DFT results

LaGa (C2/c) was studied in DFT (r2SCAN), where its density of states within about 0.4 eV of the Fermi level equals 0.880 states/eV per atom.